Formula; Case; Functional; Remark; E_t − E_v (0/-1), 4H-SiC [eV]; E_t − E_v (-1/-2), 4H-SiC [eV]
C vacancy near the SiO2/4H-SiC interface on the polar faces (model 3); distance 5.8 Å into the 4H-SiC layer from interface 2, 4H-SiC C-face (000-1) / SiO2, site with 4 bonds to Si; r²SCAN; "one site in one model; a metastable level in HSE06; the same calculation in HSE06 missed its lab check"; 2.32; 2.34